With PET-OMat-S (machine-learned potential), we obtain for LaAgMoWO8 [I-4] a Debye temperature from elastic constants of 244.0 K.
With DFT-PBEsol, we obtain for copper at the aluminum position in Ni3ZnAl2 intermetallic [No. 123] (1/8 substitution) an electronic density of states near the Fermi level (within about 0.4 eV) of 0.520 states/eV per atom.
With SG4, we obtain for Ta substituting for Ti in TiIrGe [P63/mmc] (1 in 12) (remark: doubtful: it includes the strain energy of another functional's geometry) a substitution energy E_sub of 0.9 eV.
With DFT-r2SCAN, we obtain for a neutral zinc vacancy in Sc5Pd4Zn intermetallic [No. 123] (40-atom cell, μ_i = μ_i(pure element)) a formation energy of 1.5 eV.
With HSE03, we obtain for the (11-20) surface plane of lead cadmium tin sulfide Pb2CdSn2S5 [No. 166] (8.1 Å slab) a CBM depth below vacuum of 3.2 eV.
Calculations on the (110) surface plane of MgPd5Ag4 intermetallic [No. 123] (8.9 Å slab) with DFT-r2SCAN yield a nearest-neighbor distance averaged over all atoms of 2.709 Å, a slab thickness d between the centres of the outermost atoms of 7.068 Å and a minimum interatomic distance of 2.601 Å.
Calculations on a 2D sheet of ZnB2C8N8 (zinc tetracyanoborate) [No. 164] (layer number N = 1) with rev-vdW-DF2 yield a calculated lowest direct bandgap of 5.174 eV.
With DFT-r2SCAN, we obtain for the titanium platinum phosphide TiPt5P [No. 123] an electronic density of states near the Fermi level (within about 0.4 eV) of 0.584 states/eV per atom.
With MACE-MPA-0 (machine-learned potential), we obtain for the beryllium mercury zinc sulfide Be2HgZnS4 [No. 8] a lowest ω_opt(Γ) (< 0 if imaginary) of 41.71 cm^-1.
With MACE-MPA-0 (machine-learned potential), we obtain for CaZn3Ga intermetallic [No. 107] a bulk modulus B of 48 GPa.
Measurements on CdO (rock-salt, Fm-3m) find a density of 8.2 g/cm³. With DFT-HSE06, we obtain for wurtzite cadmium oxide a lattice constant a of 3.634 Å, a unit-cell parameter c of 5.704 Å, a theoretical density of 6.537 g cm⁻³, a nearest-neighbor distance averaged over all atoms of 2.193 Å and a minimum interatomic distance of 2.193 Å.
Calculations on the (110) surface plane of magnesium ruthenium cobalt silicide MgRuCoSi [No. 216] (10.3 Å slab) with PET-OMat-S (machine-learned potential) yield a surface energy of 1.5 J m⁻².
With DFT-PBEsol, we obtain for bromine at the fluorine position (2-fold site) in orthorhombic ytterbium fluoride (1/24 substitution) (remark: doubtful) a lattice constant a of 6.190 Å, a lattice constant b of 6.774 Å and a unit-cell parameter c of 4.753 Å.
With rVV10, we obtain for Na substituting for Bi (site 2 of 2) in SrBi2O4 [C2/m] (1 in 8) (remark: doubtful: the moment doesn't fit the electron count, so bands are partly filled on this k-mesh) a net μ_spin per cell of 1.333 μB and a largest single-site spin moment (m_max) of 0.745 μB.
Calculations on WNi2Cu [P4/mmm] with DFT-PBEsol yield an E_form of 0.0 eV/atom.
Calculations on the vanadium titanium oxide V2Ti2O7 [No. 12] with DFT-PBEsol yield an electronic density of states near the Fermi level (within about 0.4 eV) of 0.474 states/eV per atom, a spin polarization near E_F of 92.75 % and a largest single-site spin moment (m_max) of 1.534 μB.